Within r2SCAN+rVV10 + transition-state theory with a kT/h prefactor, the AsGaIn≡As• defect near the interface of Al2O3 on As-ended In0.5Ga0.5As(001) (1.4 Å into the In0.5Ga0.5As from interface 2, the lower As-terminated (001) face of In0.5Ga0.5As against Al2O3, total charge 0, reaction: As-H + H2O → As-OH + H2) (remark: one path at one site in one model; an end point may not be fully relaxed; may include a change elsewhere in the stack; more than one step, with one saddle converged; not checked against measurements) is found to have a log10 k_−1 (k_−1 in s⁻¹, reverse step, ZPE-corrected) at 125 °C of 7.2 and a log10 k_−1 (k_−1 in s⁻¹, reverse step, ZPE-corrected) at 400 °C of 9.7. (Sc, Li)-codoped rock-salt MgO (1 Sc and 1 Li replacing Mg, 16 formula units) (most stable ordering identified (I4/mmm), optimized at zero stress) was studied in DFT (PBEsol) (remark: not checked against measurements), where its lowest optical phonon frequency at q = 0 (32-atom cell, no non-analytic correction) equals 223 1/cm and its highest long-wavelength optical phonon frequency (32-atom cell, no longitudinal-transverse splitting) equals 627 1/cm. Within HSE06 hybrid DFT, the W_Hf–S_O center in monoclinic HfO2 (charge 0, spin 1, on the O site with 3 Hf at a mean 2.08 Å, about C1 symmetry, nucleus: O with 1 W at 2.10 Å and 3 Hf at 2.13 to 2.25 Å, 2.1 Å from the atom with the most spin) is found to have a ¹⁷O HFC principal value Aii (lowest in magnitude) of -1.19 MHz, a ¹⁷O HFC principal value Aii (second largest in magnitude) of 3.11 MHz, a ¹⁷O A-tensor eigenvalue of largest magnitude of -7.10 MHz and a core spin-polarisation contribution to A_iso(¹⁷O) of 2.35 MHz. Within r2SCAN meta-GGA, an In atom (bonded to 5 O; 2.97 Å from the defect) at interstitial H (charge -1; as H on metal; nearest metals Zn at 1.7 Å, In at 2.1 Å, In at 2.2 Å, In at 3.0 Å and In at 3.0 Å) in indium zinc oxide (amorphous, 2 In per 1 Zn) (remark: such values missed their lab check, which had only other elements; a learned potential made the glass; usually not the lowest form at this charge; the sign means little, as η is near 1) is found to have a ¹¹⁵In quadrupolar coupling constant C_Q of -152 MHz and a quadrupolar asymmetry of 0.98. Within r2SCAN meta-GGA, Na at the coincidence interface of Cu(111) with β-Si3N4(0001) (substituting on the most compressed Cu site, one solute atom per 0.50 nm², matched at 9:1 surface cells, rotated by 0°, Si3N4 strained by -0.3% and -0.3%) (remark: not checked against measurements; an idealized interface, with no sites tried inside the Si3N4) is found to have a segregation energy relative to a substitutional site in bulk Cu (negative = favorable segregation) of 0.16 eV. Within r2SCAN meta-GGA, Pd_i in tungsten carbide (W2C) (space group P-31m, #162) is found to have a Bader charge on Pd of -0.40 e, a Pd site moment, m(Pd) of 0 μB, a trace of the relaxation volume tensor of 14.1 Å3, a minimum Pd-C distance of 2.20 Å and a minimum Pd-W distance of 2.52 Å. SiHCl3 adsorbed on bare Ti(0001) (coverage 0.84 per nm², intact) was studied in r2SCAN+rVV10 (remark: the slab's magnetism is unchecked; the slab's magnetism is probably much exaggerated; at best metastable, as a reacted form is lower in r2SCAN+rVV10; some Bader basins are ill defined), where its net QTAIM charge of the adsorbate equals -0.19 e. Within DD-PBE0 on HSE06 geometries, Mn_i in zinc-blende SiGe (an ordered alloy, charge +1, spin 2, about C3v symmetry, nucleus: Si with 4 Ge at 2.39 to 2.40 Å, 4.61 Å from the atom with the most spin, mean of 6 alike) is found to have a net unpaired spin inside the atomic Voronoi polyhedron of 0.004 electrons.